SnS2 (R-3m), +4.5% [1-100] uniaxial strain / r²SCAN+D3(BJ) / strain energy 16.45 meV/atom / uniaxial stress (+ tensile, − compressive) 4.966 GPa
K2WO4 (Fd-3m) / LMBJ / computed smallest valence-to-conduction band gap at the same k-point 6.442 eV